Simulation summary

Within DFT (PBEsol), a neutral P vacancy (site 1 of 4) in Al3NP2 (P3m1) (48-atom cell, from the pure elements) is found to have a formation energy of 2.52 eV.
Within PET-OMat-S+D3(BJ) (machine-learned potential), a neutral nitrogen vacancy defect in Ca$_{2}$NI (P6$_{3}$/mmc) (32-atom host supercell, chemical potentials taken from the elemental phases) is found to have a formation energy of 3.43 eV.
Within AM05, a neutral silver vacancy defect (site 1 of 3) in SrAg$_{6}$Zn$_{6}$ (C2/m) (26-atom host supercell, chemical potentials taken from the elemental phases) (remark: doubtful: it includes the strain energy of another functional's geometry) is found to have a formation energy of 1.67 eV.
Within MS1, a neutral hafnium vacancy defect in Hf$_{6}$Zr$_{2}$N (Fm$\bar{3}$m) (36-atom host supercell, chemical potentials taken from the elemental phases) (remark: doubtful) is found to have a formation energy of 2.61 eV.
A neutral germanium vacancy defect (site 3 of 3) in CaRhGe$_{2}$ (C2/m) (32-atom host supercell, chemical potentials taken from the elemental phases) was studied in DFT (PBEsol), where its formation energy equals 1.96 eV.
A neutral titanium vacancy defect in SrTiF$_{5}$ (C2/c) (28-atom host supercell, chemical potentials taken from the elemental phases) was studied in r2SCAN meta-GGA, where its formation energy equals 4.88 eV.
A neutral tungsten vacancy defect (next to 3 Nb and 5 W) in NbW$_{2}$ (P$\bar{3}$m1) (supercell of 36 atoms, under niobium-rich conditions) was studied in DFT (PBEsol), where its formation energy equals 4.15 eV.
Within PET-OMat-S (machine-learned potential), a neutral silicon vacancy defect (site 1 of 3) in Si$_{4}$GeSn$_{3}$ (Amm2) (32-atom host supercell, chemical potentials taken from the elemental phases) is found to have a formation energy of 1.29 eV.